Calculated properties

formula, space group, system, theory, remark, result
interstitial C at the Si-terminated NiSi2(111)–Ta-terminated WC-type TaN(0001) coincidence boundary, -, "one solute per 0.88 nm² of interface, lattice-matched at 7:12 surface cells with a 10.9° twist, mismatch strain of -1% and -1% taken up by TaN", RPBE, "the same calculation in r2SCAN missed its lab check; an idealized interface, with no sites tried inside the TaN; the conductor would break within itself first", Rice-Wang change in the work of separation per solute atom (negative if embrittling) (solute on the TaN fracture surface) -1.00 eV
"monoclinic La:ZrO2 (space group P21/c) with 12.5% La on the cation sublattice, 3.12% compensating vacancies on the O sublattice and sequential dopant filling of adjacent cation layers perpendicular to the polar phase's c axis", -, unstrained Zr28La4O62 supercell, r2SCAN+rVV10, not checked against measurements, theoretical band gap (counting any defect levels) 4.19 eV
gas-phase ion-pair formation e⁻ + PH2(NMe2) → PH2⁻ + NMe2⁺ + e⁻, -, -, ωB97M-V//ωB97X-D3(BJ), "not checked against measurements; a ground state's spin is unsure; the ion is taken intact, though it has a lower isomer", thermochemical threshold energy at 0 K 10.42 eV
H/Si(001)-(2×1) with ε∥ = −1.5%, -, "reaction H* + H* → H2(g) (recombinative desorption) at neighbouring atoms of two dimers in one row (Si-H and Si-H), 2.29 nm² slab cell", RPBE//r2SCAN+rVV10, not checked against measurements, "reaction energy (to the separated products) 2.11 eV; reaction energy (to the adsorbed products, before desorption) 2.13 eV; desorption energy of the gaseous product -0.02 eV"
Pt5P2 (platinum phosphide), "C2/c, no. 15", "r2SCAN-relaxed structure, b < c < a", LAK, -, "product ρλ of resistivity and mean free path (constant mean free path, from the conductivity's mean over directions) 17.9 ×10⁻¹⁶ Ω m²"
Ni-Al compound Ni2Al3, "P-3m1, no. 164", "(01-11) face, outer planes as cut: Al/Ni/Al/Al at depths of 0.0/0.5/0.9/1.9 Å, axes: 4.0 × 4.0 × 4.9 Å", RPBE//rev-vdW-DF2, not checked against measurements, work function 4.39 eV
"EtSH adsorbed on hydroxylated hexagonal La2O3(0001), with 10.0 OH per nm²", -, "coverage 0.83 per nm², intact", ωB97M-V//r2SCAN+rVV10, "not checked against measurements; one of several forms of this termination; the surface is metastable, as it has a lower form; at best metastable, as a reacted form is lower in r2SCAN+rVV10", adsorption energy (negative if bound) -0.58 eV
t-phase (P42/nmc) HfO2 with Al and Y dopants on 6.25% and 6.25% of the cation sites and compensating vacancies on 3.12% of the O sublattice, -, "0 GPa, Hf28Al2Y2O62 quasirandom supercell, single configuration", r2SCAN+rVV10, "the tetragonal cell is distorted, and is tetragonal only on average", effective coordination number of Al 4.3; mean bond length of Al 1.829 Å; effective coordination number of Hf 6.6; mean bond length of Hf 2.129 Å; effective coordination number of Y 6.8; mean bond length of Y 2.312 Å
W(CO)5(NH3) → W(CO)5 + NH3 (gas phase), -, -, ωB97M-V//ωB97X-D3(BJ), not checked against measurements, bond dissociation energy at 0 K 1.39 eV
Si2H6 adsorbed on O-precovered Mo(110) with 10.7 O atoms per nm², -, simulation cell of 1.12 nm² in the surface plane, rev-vdW-DF2, "the layer rearranges into a higher form than its reference, and a lower one may exist; an adsorbate has partly split; an adsorbed state may be short-lived; it may split as it lands; the layer has a lower arrangement that the search missed", shortest bond from adsorbate Si to surface Mo 2.57 Å; shortest bond from adsorbate H to surface Mo 1.88 Å; longest Si-H bond length within the adsorbate 1.66 Å; Si-Si bond length within the adsorbate 2.79 Å
reaction Ru(cyclo[C(CHCH3)CHCHCHCH])(EtCp)* → Ru(EtCp)* + cyclo[C(CHCH3)CHCHCHCH]* on Ru(0001), -, -, optB88-vdW//rev-vdW-DF2, the same calculation in rev-vdW-DF2 missed its lab check, activation barrier from the adsorbed reactant 0.07 eV
non-crystalline TiO2 with 4.1 surface OH groups per square nanometer, -, "reaction [C5H5N]H* + HfCl4 → [C5H5N]HfCl3* + HCl at a full inhibitor layer of pyridine (bound by pyridine + H* → C5H6N*; 1.4 per nm²), less one molecule per cell,, lateral cell area: 1.46 nm²", r2SCAN+rVV10, one patch of a glass that a learned potential made, Bader charge of the reacting H atom at the transition state 0.40 e; Bader charge of the reacting N atom at the transition state -1.39 e; Bader charge of the reacting Hf atom at the transition state 2.51 e; Bader charge of the reacting Cl atom at the transition state -0.43 e
the Si adatom on Hf/Si-terminated CuAl2-type Hf2Si(101), -, "ideal cut, lowest-energy termination", PBEsol, the same calculation in r2SCAN missed its lab check on pure metals' adatoms; this ideal face wouldn't be stable in equilibrium, migration barrier (along [-1-11]) 2.48 eV; migration barrier (across [-1-11]) 2.81 eV
H-covered Ge(001)-2×1, -, "reaction H* + H* → H2(g) (recombinative desorption) at the two atoms of one dimer (Ge-H and Sn-H), 2.56 nm² slab cell", transition-state theory on HSE06-D3(BJ)//r2SCAN+rVV10, r2SCAN+rVV10 missed its lab check on barriers; a higher saddle may lie on the way; the surface rearranged as it relaxed, log10 of the rate constant of crossing the barrier in s⁻¹ (300 °C) -2.2; log10 of the rate constant of crossing the barrier in s⁻¹ (400 °C) 0.1; log10 of the rate constant of crossing the barrier in s⁻¹ (500 °C) 1.9
an adlayer of C2H5 on Al-terminated Al3Ta(110), -, 1.4 nm² cell, rev-vdW-DF2, -, work function (4.3 per nm²) 4.51 eV; mean Bader charge per adsorbate (4.3 per nm²) -0.69 e; work function (5.0 per nm²) 4.51 eV; mean Bader charge per adsorbate (5.0 per nm²) -0.68 e; work function (5.7 per nm²) 4.52 eV; mean Bader charge per adsorbate (5.7 per nm²) -0.67 e
a 3-atom Ag cluster on α-cristobalite SiO2(101) with 4.9 F per nm², -, unreacted with the surface, r2SCAN+rVV10, this method missed its lab check, energy of the heaped or upright form less the flat-lying form 0.03 eV